Simulation summary

DFT (PBE) predicts that tetragonal ThGeS [I4/mmm, No. 139] has a crystallographic density D_x of 8.28 g/cc, a ΔE vs. competing phases of -95 meV/atom, a cohesive energy per atom of 5.77 eV per atom and a density of states at the Fermi level of 0.26 per eV per atom. Experimentally, ThGeS (tetragonal, P4/nmm) has a density of 8.46 g/cm³ (powder, X-ray density).

DFT (PBE) gives tetragonal Rh₂InTe [P4/nmm, No. 129] a crystallographic density D_x of 8.56 g/cc, a ΔE vs. competing phases of 88 meV/atom, a cohesive energy per atom of 4.32 eV per atom and a density of states at the Fermi level of 0.75 per eV per atom.

r²SCAN+rVV10 gives trigonal MgGaIO₆ [P312, No. 149] a crystallographic density D_x of 5.70 g/cc, a ΔE vs. competing phases of 106 meV/atom and a cohesive energy per atom of 3.99 eV per atom.

r²SCAN+D4 gives GdSI [Pmmn] a crystallographic density D_x of 4.91 g/cc. Experiment gives GdSI (hexagonal, P-6) a density of 4.98 g/cm³ (X-ray density).

r²SCAN+rVV10 gives orthorhombic Rh₄Hg₂B₃ [Amm2, No. 38] a crystallographic density D_x of 11.91 g/cc, a ΔE vs. competing phases of 60 meV/atom, a cohesive energy per atom of 5.11 eV per atom and a density of states at the Fermi level of 0.25 per eV per atom.

DFT (r2SCAN) gives orthorhombic ZrIrGe [Pnma, No. 62] a crystallographic density D_x of 11.75 g/cc, a ΔE vs. competing phases of -96 meV/atom, a cohesive energy per atom of 6.53 eV per atom and a density of states at the Fermi level of 0.58 per eV per atom.

DFT (r2SCAN) predicts that rhombohedral NaSb(BO₃)₂ [R3̄, No. 148] has a crystallographic density D_x of 4.08 g/cc, a ΔE vs. competing phases of -26 meV/atom and a cohesive energy per atom of 5.51 eV per atom.

DFT (r2SCAN) gives monoclinic ThSn(PO₄)₂ [P2₁, No. 4] (spin-restricted) a crystallographic density D_x of 5.73 g/cc and a cohesive energy per atom of 5.96 eV per atom.